Q: What does DFT-LDA give for a trigonal lithium hexafluorozirconate(10-10) slab (slab thickness = 12.9 Å)?
A: The electron affinity is 2.2 eV.

Task: estimate the DFT-LDA result for a freestanding sheet of SbAsN2 (remark: doubtful: it relaxed to a cell whose proportions differ from the given one's by over 8%).
Answer: electron affinity 3.1 eV

Q: What does HSE06 hybrid DFT give for a (010) slab of arsenopyrite (iron arsenic sulfide) (slab thickness = 11.2 Å) (remark: doubtful: the step to a band edge, which was taken from another method's bands, may not hold here)?
A: The electron affinity is 4.3 eV.

Task: estimate the PBE0@PBE result for a (001) slab of AlN (aluminum nitride) (Fm-3m, #225) (slab thickness = 6.1 Å).
Answer: electron affinity 1.1 eV
As measured, AlN (phase not stated) has an electron affinity of 1.9 eV (clean surface, approximate).

Task: estimate the DFT (PBE) result for the (11-20) surface of delafossite CuInO2 (R-3m) (10.1 Å film).
Answer: electron affinity 4.4 eV

Q: What does r2SCAN+D4 give for a (110)-oriented film of InAs (indium arsenide) (t ≈ 9 Å, outermost As atoms replaced with P)?
A: The electron affinity is 4.1 eV.

Q: What does DFT (PBEsol) give for a sheet of SnBiSbTe4?
A: The electron affinity is 4.4 eV.

Q: What does DFT-LDA give for an alpha-lithium gallate(11-20) slab (slab thickness = 5.8 Å)?
A: The electron affinity is 3.7 eV.

Q: What does vdW-DF2 give for the (010) surface of PdSeS (P21/c) (8.5 Å film)?
A: The electron affinity is 5.0 eV.

Q: What does PBE+D3 give for a thortveitite-type indium disilicate(110) slab (slab thickness = 5.2 Å)?
A: The electron affinity is 5.3 eV.

Q: What does DFT (PBE) give for a thortveitite-type indium germanate(110) slab (C2/m, #12) (slab thickness = 16.0 Å)?
A: The electron affinity is 5.9 eV.

Q: What does DFT-LDA give for an ordered Hf0.5Ti0.5O2(100) slab (I-4m2, #119) (slab thickness = 5.8 Å)?
A: The electron affinity is 4.4 eV.

Task: estimate the DFT (PBE) result for an ordered In0.5Ga0.5As(11-20) slab (P3m1, #156) (slab thickness = 6.3 Å).
Answer: electron affinity 4.3 eV

Q: What does DFT (PBE) give for a (110) slab of vacancy-ordered double perovskite cesium hexachloroplumbate(IV) (Fm-3m, #225) (slab thickness = 15.3 Å)?
A: The electron affinity is 5.8 eV.

Q: What does HSE06 hybrid DFT give for a freestanding sheet of Bi3SbSe6 (remark: doubtful)?
A: The electron affinity is 4.9 eV.

Task: estimate the DFT (PBEsol) result for a (110) film of MgZnO2 (about 8 Å thick ({100} on the underlying cubic axes), with Ge for the outermost Zn).
Answer: electron affinity 2.4 eV

Task: estimate the DFT (PBEsol) result for a Sc2InY2N5(010) slab (Immm, #71) (slab thickness = 7.0 Å).
Answer: electron affinity 3.1 eV

Task: estimate the LAK result for a corundum-type indium oxide(0001) slab (slab thickness = 9.7 Å).
Answer: electron affinity 4.5 eV
When In2O3 (Ia-3) is measured, the electron affinity is 4.5 eV.

Q: What does DFT (PBEsol) give for an ordered TiSe0.5S0.5(100) slab (Imm2, #44) (slab thickness = 6.6 Å)?
A: The electron affinity is 3.9 eV.

Task: estimate the DFT-LDA result for a sheet of Bi3Sb3SeS2Te6 (remark: doubtful).
Answer: electron affinity 4.3 eV

Task: estimate the r2SCAN+rVV10 result for a freestanding sheet of Janus PtSSe (P3m1, #156) (1L) (remark: doubtful).
Answer: electron affinity 4.2 eV

Task: estimate the DFT (PBE) result for a NaNCO(11-20) slab (R3m, #160) (slab thickness = 3.5 Å).
Answer: electron affinity 1.5 eV

Task: estimate the HSE06+D3(BJ) result for an ilmenite-type sodium niobate(10-11) slab (slab thickness = 13.4 Å).
Answer: electron affinity 2.3 eV

Task: estimate the DFT (PBEsol) result for an ordered Mg0.25Cd0.5Hg0.25Se(010) slab (Cm, #8) (slab thickness = 4.3 Å).
Answer: electron affinity 3.9 eV